Simulation summary

Formula; Symmetry; Case; Functional; Remark; Result
iridium (Ir); Fm-3m; freestanding (111) thin film (t = 1.78 nm), 8 atomic layers; RPBE on rescaled r²SCAN geometries; -; electronic density of states at the Fermi energy, N(E_F) 1.05 states/(eV atom)
the gas-phase reaction RhHI2 → RhI + HI; -; -; CCSD(T)//PBE0-D3(BJ); "not checked against measurements; the saddle lies below the separated products; a ground state's spin is unsure; the products need a change of spin"; one-step activation enthalpy at 298 K 150.6 kJ/mol
SF6 adsorbed on the clean C54 TiSi2(001) surface; -; coverage 0.64 per nm², reacted: split into SF3 (on Si) and 3 × F (on Ti), 3 S-F bonds opened; r²SCAN+rVV10; "not checked against measurements; the thin slab distorts; the surface is metastable, as it has a lower form"; reactive adsorption energy E_ads vs. gas-phase adsorbate (more negative = stronger binding) -6.80 eV
initially unpassivated RuAl(110) with fluorine adsorbed to an areal density of 16.0 atoms/nm²; -; reaction HF(g) → F(surface) + 1/2 H2(g), 1.00 nm² cell; r²SCAN+rVV10; "this method missed its lab check; a rebuilt layer, which a real surface needn't reach; r2SCAN+rVV10's magnetism here may be an artefact"; mean energy of reaction for building up this coverage from zero -1.46 eV
fluorine-passivated α-Al2O3(0001) with 15.3 fluorine atoms per nm²; -; ligand transfer F* + BBr3 → Br* + BFBr2, which hands Br to a top Al atom (originally bonded to 3 O and 3 F), 1.37 nm² cell; transition-state theory on rev-vdW-DF2//r²SCAN+rVV10; "r2SCAN+rVV10 missed its lab check on barriers; a surface atom is also pulled from its site"; "log10 of the reaction rate per free site (s⁻¹) from the gas at 1 Torr and 150 °C -27.6; log10 of the reaction rate per free site (s⁻¹) from the gas at 1 Torr and 250 °C -22.1; log10 of the reaction rate per free site (s⁻¹) from the gas at 1 Torr and 350 °C -18.3; log10 of the kinetic constant in s⁻¹ for the adsorbed molecule passing over the barrier at 150 °C -18.7; log10 of the kinetic constant in s⁻¹ for the adsorbed molecule passing over the barrier at 250 °C -12.7; log10 of the kinetic constant in s⁻¹ for the adsorbed molecule passing over the barrier at 350 °C -8.7"
H2* → 2 H* on Cl-precovered Rh(111) (7.0 Cl/nm²); -; 1.01 nm² cell; RPBE//rev-vdW-DF2; -; "reaction barrier measured from the adsorbed reactant 0.43 eV; reverse activation barrier from the separately adsorbed products 0.63 eV; E_TS − E(gas-phase reactant) 0.47 eV"
Zr-doped BaTiO3 perovskite (1 Zr replacing Ti per 8 f.u.); -; stress-free, space group R3m, pseudocubic axes a ≤ b ≤ c; DFT-PBEsol; the same calculation in PBEsol on the r2SCAN+rVV10 structure missed its lab check; "high-frequency dielectric constant along a 5.75; high-frequency dielectric constant along b 5.75; high-frequency dielectric constant along c 5.75"
O_N at the 180° domain wall parallel to (10-10) in hexagonal wurtzite AlN; -; the zigzag inversion boundary IDB*, at +2% biaxial strain across the polar axis, charge +1, one defect per 93 Å² of wall; r²SCAN+rVV10; "not checked against measurements; uncorrected for its images' field, which can attract the wall"; "E_b to the domain wall (positive if attractive) 0.116 eV; absolute energy difference between the two domains 0.000 eV"
Si–O cleavage by H3PO4 at SiF2-O in the SiF2O(SiH2O)2 ring (strained-SiO2 cluster model, aqueous); -; 3 further explicit waters, etchant at 1 mol/L, associative path; ωB97M-V/C-PCM//B3LYP-D4; "this method missed its lab check; in ωB97M-V/SMD it lies below a neighboring minimum, so is no barrier from that side"; activation free energy from the separated reactants to the first transition state (Si–O bond formation) at 25 °C 34.1 kJ/mol
Ta on Mo's site beside O on S's site in free-standing monolayer 2H-MoS2; -; -; hybrid DFT (HSE06); such sites, shapes and spins missed their lab check; "Bader charge on Ta (q = 0) 2.04 e; minimum O–Ta distance for defect charge 0 2.00 angstrom; Bader charge on O (q = 0) -1.14 e; net magnetic moment from spin at q = -1 0.0 μ_B; minimum Ta–O distance for defect charge -1 2.04 angstrom; Bader charge on Ta (q = -1) 2.02 e"
gas-phase reaction SbI3 + H2O → SbI2(OH) + HI; -; -; transition-state theory on CCSD(T)//PBE0-D3(BJ); "not checked against measurements; the barrier from the reactants' complex may be much higher"; "log10 of the pseudo-first-order rate coefficient (s⁻¹) at 200 °C under 100 Pa of the co-reactant -4.9; log10 of the pseudo-first-order rate coefficient (s⁻¹) at 300 °C under 100 Pa of the co-reactant -3.5; log10 of the pseudo-first-order rate coefficient (s⁻¹) at 400 °C under 100 Pa of the co-reactant -2.5"
bond scission in SiI2CH3* to give CH3* and SiI2* on ZrSi2(021) with Si termination (axis convention c < a < b); -; -; optB88-vdW//rev-vdW-DF2; "the same calculation in rev-vdW-DF2 missed its lab check; only an estimate, as no saddle converged"; reaction barrier measured from the adsorbed reactant 1.56 eV
O⁻ + MoOCl(OH)⁺ ion-pair channel of gas-phase MoO2Cl(OH) under electron impact; -; -; PBE0-D3(BJ)//ωB97X-D3(BJ); not checked against measurements; thermodynamic threshold energy at 0 K 13.34 eV
gas-phase dissociative electron attachment e⁻ + Hf(NEtMe)4 → Hf(NEtMe)3⁻ + NEtMe; -; -; ωB97M-V//ωB97X-D3(BJ); not checked against measurements; thermodynamic threshold energy at 0 K 4.10 eV
the aqueous cleavage of the Si-N bond of Si(OSiH3)(NH2)2-NHSiH3 (a cluster model of silicon oxynitride) by OH⁻; -; 3 further explicit waters, etchant at 1 mol/L, associative path; ωB97M-V/SMD//B3LYP-D4; "this method missed its lab check; the change with temperature is unreliable; ωB97M-V's Si-N barriers are far below those from measured etch rates"; "largest free energy barrier at 80 °C measured from the reactants or any preceding minimum 66.5 kJ/mol; log10 of the Eyring rate constant per bond (s⁻¹) at 80 °C and 1 M etchant 3.0"
surface-bound SiBr2CH3 on silicon-terminated tetragonal MoSi2(112); -; -; rev-vdW-DF2; some starts fell apart, so it may be short-lived; "sum of net atomic Bader charges over the adsorbate -0.15 e; ΔWF on adsorption, 1.24 nm² per adsorbate 0.12 eV; maximum harmonic vibrational wavenumber of the adsorbate 3035 cm⁻¹"
gas-phase reaction SiH3(nBu) → SiH4 + C4H8; -; C4H8: 1-butene; transition-state theory on CCSD(T)//PBE0-D3(BJ); not checked against measurements; "log10 of the high-pressure-limit rate constant in s⁻¹ at 200 °C -22.4; log10 of the high-pressure-limit rate constant in s⁻¹ at 300 °C -16.2; log10 of the high-pressure-limit rate constant in s⁻¹ at 400 °C -11.9"
a-In–Ga–Zn–O with cation ratio In:Ga:Zn = 1:2:1; -; O atom (neighbours Ga at 1.89 Å (which has 5 O), In at 2.10 Å (5 O), In at 2.18 Å (6 O)), defect-free, quenched sample 2, 1 eV broadening, energy scale calibrated to ZnO's measured peak; r²SCAN with half a core hole; "not checked against measurements; a learned potential made the glass"; "O K-edge σ_abs at peak 1 of 2 1.25 Mb; cross section at the 2nd of 2 maxima in the O K-edge NEXAFS 0.70 Mb"
AlN(0001) surface with 3/4 of the topmost Al atoms terminated by OH and the remaining 1/4 by H2O; -; "surface O atom (bonded to H and Al; accepting an H bond from O, donating an H bond to Cl; 0.1 Å below the adsorbate-free surface's top heavy atom) beside reacted HfCl4 (split into Cl3Hf (on O) and Cl (with no bond to the surface)), coverage 1.00 per nm²"; r²SCAN+rVV10; "the slab has an unscreened polarization field; the surface is metastable, as it has a lower form; other products may be lower"; "d_O-H 0.97 angstrom; d_O-Al 1.74 angstrom; length of the hydrogen bond donated to chlorine, measured between H and the acceptor 2.11 angstrom; H···A distance as acceptor A in O–H···A 1.44 angstrom"
a-InGaZnO4 at a low density of 5.24 g/cm³; -; "In atom (bonded to 4 O; 2.72 Å from the defect) at an O vacancy holding two H (charge 0; as two H on metals; the missing O was bonded to 1 In, 1 Ga and 1 Zn; nearest metals Ga at 1.7 Å, Zn at 1.8 Å, In at 2.7 Å, Zn at 2.8 Å and In at 3.5 Å)"; LAK on r²SCAN geometries; "such values missed their lab check, which had only other elements; a learned potential made the glass"; ¹¹⁵In quadrupolar coupling constant C_Q 490 MHz
amorphous In-Ga-Zn oxide (In:Ga:Zn = 1:1:4); -; "O atom (neighbours Zn at 1.92 Å (which has 4 O), Zn at 1.95 Å (4 O), In at 2.15 Å (6 O); 2.3 Å from the defect) at an O vacancy (charge +2; the missing O was bonded to 2 In, 1 Ga and 1 Zn; nearest metals In at 1.9 Å, Zn at 2.0 Å, Ga at 2.4 Å, In at 2.6 Å and Zn at 3.2 Å)"; DFT (r2SCAN); "not checked against measurements; a learned potential made the glass; without the cell's charged background, about 0.2 eV higher per unit of positive charge; with the core hole its sign may differ"; "initial-state O 1s binding energy relative to the average for oxygen in the defect-free film 0.19 eV; initial-state O 1s core-level shift (CLS) from the same atom's binding energy in the pristine structure 0.81 eV"
otherwise H-covered Si(001)-2×1; -; reaction Cl* + H* → HCl(g) (recombinative desorption) at the two atoms of one dimer (Si-Cl and Sn-H), 2.36 nm² cell; r²SCAN+rVV10; -; "ΔE_ZPE of activation -0.05 eV; zero-point vibrational contribution to the energy of reaction to the separated products -0.05 eV"
AlMe2Cl adsorbed on bare Ag(111); -; coverage 0.87 per nm², intact; r²SCAN+rVV10; -; "shortest Al-Ag bond length between adsorbate and surface 2.86 angstrom; shortest Cl-Ag bond length between adsorbate and surface 2.70 angstrom; largest Al-Cl bond length change upon adsorption 0.104 angstrom; largest Al-C bond length change upon adsorption 0.032 angstrom"
Cu; Fm-3m; kink in the step along [1-10] on the (110) surface, unreconstructed, from the vicinal (15 17 -3) surface with kinks 7.6 Å apart and terraces 9.5 Å wide; DFT-PBEsol; "the same calculation in r2SCAN+rVV10 missed its lab check; not converged with the slab's thickness or the k-mesh"; "kink energy 168 meV; average thermal kink spacing estimated at 25 °C for non-interacting kinks 87 nm; average thermal kink spacing estimated at 200 °C for non-interacting kinks 8.0 nm; average thermal kink spacing estimated at 400 °C for non-interacting kinks 2.5 nm"
bare Mo(110); -; "reaction Mo(NtBu)2(NMe2)2 → Mo(NtBu)2(NMe2)* + NMe2* (Mo(NtBu)2(NMe2)2 = bis(tert-butylimido)bis(dimethylamido)molybdenum) at a full inhibitor layer of acetic acid (bound by AcOH → C2H3O* + O* + ½ H2; 3.9 per nm²), 1.54 nm² cell"; rev-vdW-DF2//r²SCAN+rVV10; not checked against measurements; E(adsorbed products) − E(separated reactants) 0.85 eV
amorphous In-Ga-Zn oxide (In:Ga:Zn = 4:1:1); -; "In atom (bonded to 6 O; 2.23 Å from the defect) at an O vacancy (charge +2; the missing O was bonded to 3 In and 1 Ga; nearest metals In at 2.2 Å, In at 2.3 Å, In at 2.4 Å, Ga at 2.4 Å and In at 3.1 Å)"; HSE06 on r²SCAN geometries; "such values missed their lab check, which had only other elements; a learned potential made the glass"; ¹¹⁵In quadrupolar coupling constant C_Q -239 MHz
restructured clean m-HfO2(001) after substituting 2 Br for each of 5.7 O atoms per nm²; -; removal of one surface atom as HfBr4(g), 1.05 nm² cell; HSE06//r²SCAN+rVV10; "not checked against measurements; a rebuilt layer, which a real surface needn't reach; an upper bound"; energy required for removal at the least strongly held site found, any ligands being taken from the surface 1.23 eV
4H-silicon carbide; -; substitutional Na on the Si site (Na_Si), on the 2a site with 4 C neighbours at a mean 1.88 Å, in the growth that favours it most, with chemical potentials relative to the elements of 0 eV for Na and -0.59 eV for Si; r²SCAN with HSE06 band edges; "not converged with the cell's size; not checked against measurements"; "E_form at the VBM (q = 0) 6.31 eV; E_form at the VBM (q = -1) 7.93 eV; E_form at the VBM (q = -2) 9.98 eV; formation energy ΔE_f with the Fermi level at the center of the bandgap 6.31 eV"
clean Ru(0001); -; (diisopropylamino)silane adsorbed, 1.01 nm² cell, gas at 10 Pa; transition-state theory on optB88-vdW//r²SCAN+rVV10; "not checked against measurements; a lower, reacted state exists"; lg θ_eq for molecular adsorption at 250 °C, with no reactions considered -4.7
boron segregated at the Ru(0001)∥N-terminated WC-type TaN(0001) coincidence interface; -; most stable site, one solute atom per 1.01 nm², matched at 16:13 surface cells, rotated by 13.9°, TaN strained by 2.2% and 2.2%; DFT (r2SCAN); an idealized interface, with no sites tried inside the TaN; "solute-to-nearest-N distance for the B solute 1.40 angstrom; Bader charge of solute B 0.90 e; site volume of the B solute from Voronoi tessellation 11.7 Å³"
a-In–Ga–Zn–O with cation ratio In:Ga:Zn = 1:3:6; -; "Zn atom (bonded to 4 O; to 3 O without the defect; 3.53 Å from the defect) at an O vacancy holding one H (charge +1; as H on metal; the missing O was bonded to 1 Ga and 3 Zn; nearest metals Zn at 1.7 Å, Zn at 1.9 Å, Zn at 2.2 Å, Ga at 2.9 Å and Zn at 2.9 Å)"; DFT (r2SCAN); "such values missed their lab check; a learned potential made the glass"; "⁶⁷Zn quadrupolar coupling constant C_Q 36.4 MHz; quadrupolar asymmetry parameter η_Q 0.20"
electron-attachment-induced fragmentation of vapor-phase YCl3(NH3) into YCl2(NH3)⁻ and neutral Cl; -; -; B2GP-PLYP-D3(BJ)//ωB97X-D3(BJ); not checked against measurements; thermodynamic threshold energy at 0 K 4.75 eV